{"formula": "InGa4AlN6", "sg": "P3m1", "xc": "PET-OMAD-S (machine-learned potential)", "volume [Å³ per atom]": 11.9}
{"formula": "MgPb2Zn2Se5", "sg": "I-4m2", "xc": "PBEsol", "remark": "doubtful", "hole mass (harmonic mean over directions) [m_e]": 0.710}
{"formula": "SrZrPt2", "sg": "P4/mmm", "xc": "PBEsol", "volume [Å³ per atom]": 21.2}
{"formula": "HfZrCSe", "sg": "R3m", "xc": "GAM", "volume [Å³ per atom]": 16.2}
{"formula": "Rb2TlGaSe6", "sg": "Cm", "xc": "PBEsol", "density [g/cm³]": 5.092, "mean distance to the nearest neighbour [Å]": 2.763, "lattice constant a [Å]": 10.71, "lattice constant b [Å]": 7.899, "lattice constant c [Å]": 7.088, "β of the conventional cell [°]": 90.62}
{"formula": "Ru2PtNi", "sg": "Pmm2", "xc": "PBEsol", "density of states within about 0.2 eV of the Fermi level [states/eV per atom]": 1.032, "mean Fermi velocity [10⁵ m/s]": 3.649, "shear modulus (Hill average) [GPa]": 162.5, "Young's modulus (Hill average) [GPa]": 413.0, "Drude plasma energy (mean over directions) [eV]": 6.083, "resistivity times mean free path, ρλ (mean over directions) [10⁻¹⁶ Ω m²]": 6.221}
{"formula": "Al2SSe2", "sg": "I4_1md", "xc": "TASK", "hole mass (harmonic mean over directions) [m_e]": 0.603}
{"formula": "FeI4", "sg": "Cmmm", "xc": "rVV10", "density of states within about 0.4 eV of the Fermi level [states/eV per atom]": 1.046, "highest zone-centre vibration of the computed cell [cm⁻¹]": 190.3, "largest spin moment on one atom [μB]": 2.325}
{"formula": "InGa4PBi4", "sg": "R3m", "xc": "r2SCAN", "formation energy [eV per atom]": -0.02}
{"formula": "In2PtAg", "sg": "P4/mmm", "xc": "HSE06", "remark": "doubtful", "mean Fermi velocity [10⁵ m/s]": 10.67}
{"formula": "In3GaAl3Sb7", "sg": "R3m", "xc": "LDA", "remark": "doubtful: it includes the strain energy of another functional's geometry", "formation energy [eV per atom]": -0.13}
{"formula": "Ca5SeS3Te", "sg": "Cm", "case": "constrained to the Sr5SeS3Te lattice", "xc": "PBEsol", "static dielectric constant": 33.3}
{"formula": "Ti3AgN2", "sg": "P63/mmc", "xc": "HSE06", "remark": "doubtful: it includes the strain energy of another functional's geometry", "formation energy [eV per atom]": -1.26}
{"formula": "InAl4P3As2", "sg": "Imm2", "case": "-2.4% biaxial strain in the (001) plane", "xc": "HSE06", "lowest optical phonon at the zone centre (negative if imaginary) [cm⁻¹]": 65.71}
{"formula": "LiYS2", "sg": "I-42d", "xc": "PBEsol", "remark": "doubtful", "hole mass (harmonic mean over directions) [m_e]": 2.094}
{"formula": "BaSrCuGe", "sg": "R3m", "xc": "optB88-vdW", "density of states within about 0.2 eV of the Fermi level [states/eV per atom]": 0.816, "mean Fermi velocity [10⁵ m/s]": 2.703}